First-principles data

| formula | symmetry | method | result | expt. |
|---|---|---|---|---|
| monazite-type calcium sulfate | P2₁/c | DFT-r2SCAN | unsigned quadrupole coupling constant (QCC) of S 0.762 MHz; max. NQR freq. (S) 0.387 MHz | - |
| Mo3Te4Se2 | P3m1 | r²SCAN+rVV10 | m_h (∥ ab) 0.86 m0 | - |
| FrLuF₄ | C2/c | DFT-r2SCAN | theoretical energy band gap 6.0 eV | - |
| Ca₂NbPt₃Ge₄ | P4̄m2 | DFT-r2SCAN | heat of formation -0.8 eV atom⁻¹ | - |
| Ba₃LaInW₂O₁₂ | R3m | DFT-r2SCAN | mean Bader atomic volume of barium 21.0 Å3; mean Bader atomic volume of lanthanum 19.4 Å3; mean Bader atomic volume of indium 10.8 Å3; mean Bader atomic volume of tungsten 8.5 Å3; mean Bader atomic volume of oxygen 12.6 Å3 | - |
| YCrSnO₆ | Cc | r²SCAN+U | effective density of states at the valence band edge at 300 K 1.6e+20 cm⁻³; splitting between the top valence band and the next same-spin band 0.01 eV; energy separation between the spin-up and spin-down valence-band maxima 0.40 eV | - |
| RbCa2IO6 | Pnnm | DFT-r2SCAN | unsigned quadrupole coupling constant (QCC) of Ca 2.38 MHz; max. NQR freq. (Ca) 0.507 MHz; V_zz(I) -2.02 ×10²¹ V/m²; iodine electric field gradient (EFG) asymmetry parameter 0.23; unsigned quadrupole coupling constant (QCC) of I 33.5 MHz; max. NQR freq. (I) 9.95 MHz | - |
| Cs₃La₃PuTe₈ | R3̄m | r²SCAN+rVV10 | mean atoms-in-molecules (AIM) charge on Cs 0.78 e; mean atoms-in-molecules (AIM) charge on La 1.76 e; mean atoms-in-molecules (AIM) charge on Pu 1.66 e; mean atoms-in-molecules (AIM) charge on Te -1.16 e | - |
| MgIn₂Te₄ (magnesium indium telluride) | I4̄2m | r²SCAN+rVV10 | formation energy relative to the convex hull 0.0 meV/atom; cohesive energy of the solid 3.05 eV atom⁻¹; theoretical density 5.17 g/cm³; ΔH_f (incl. SOC) -0.597 eV atom⁻¹ | density 5.39 g/cm³ (β-Cu2HgI4 type) |
| La₂FeSi | R3m | r²SCAN+rVV10 | 3p orbital population per Si atom (occupied states) 3.0; mean energy of the filled silicon 3p states measured from the Fermi level -2.62 eV | - |
| K3CaPu2O6 | C2/m | r²SCAN+U | average volume per atom 17 Å3/atom | - |
| KFePd₃O₈ | Cm | DFT-r2SCAN | total magnetic moment per atom 0.0 μB per atom | - |